Computed values

silver niobate in R3c, no. 161; DFT-r2SCAN; high-frequency dielectric constant ε∞: 6.06; min. optical phonon freq. (Γ point): 69 cm⁻¹; highest optical phonon frequency for q → 0 including the nonanalytic term: 889 cm⁻¹
lanthanum scandate in R3c, no. 161; PBE0; high-frequency dielectric constant ε∞: 4.28; min. optical phonon freq. (Γ point): 85 cm⁻¹; highest optical phonon frequency for q → 0 including the nonanalytic term: 694 cm⁻¹; mean infrared-active phonon frequency: 130 cm⁻¹
rubidium niobate in P4mm, no. 99; DFT-r2SCAN; high-frequency dielectric constant ε∞: 3.89; min. optical phonon freq. (Γ point): 114 cm⁻¹; highest optical phonon frequency for q → 0 including the nonanalytic term: 914 cm⁻¹; mean infrared-active phonon frequency: 176 cm⁻¹
LaAlN2 in C2/c; DFT-HSE06; high-frequency dielectric constant ε∞: 5.92; min. optical phonon freq. (Γ point): 54 cm⁻¹; highest optical phonon frequency for q → 0 including the nonanalytic term: 910 cm⁻¹